{"formula": "Hf2Ta2WC5 (hafnium tantalum tungsten carbide)", "sg": "R-3m, no. 166", "case": "neutral carbon vacancy (V_C) (next to 3 Ta and 3 W), 40-atom supercell", "xc": "DFT (r2SCAN)", "density of states within about 0.4 eV of the Fermi level [states/eV per atom]": 0.255}
{"formula": "Ge7Si5C2", "sg": "R3m, no. 160", "case": "substitutional phosphorus impurity at the germanium site (P_Ge) (site 7 of 7), 4.76% P substitution", "xc": "DFT (r2SCAN)", "density of states within about 0.4 eV of the Fermi level [states/eV per atom]": 0.107}
{"formula": "intermetallic NbW2Mo3", "sg": "Cmmm, no. 65", "xc": "hybrid DFT (HSE06)", "density of states within about 0.4 eV of the Fermi level [states/eV per atom]": 0.349}
{"formula": "InBa3Sb2O9", "sg": "P-3m1, no. 164", "case": "substitutional cesium impurity at the barium site (Cs_Ba) (site 1 of 2), 11.1% Cs substitution", "xc": "DFT (PBEsol)", "density of states within about 0.4 eV of the Fermi level [states/eV per atom]": 0.043}